Co5ZnO8 [F-43m]; RPBE; hole effective mass (harmonic mean over directions): 0.847 m₀; highest spin moment of any atom: 2.271 Bohr magnetons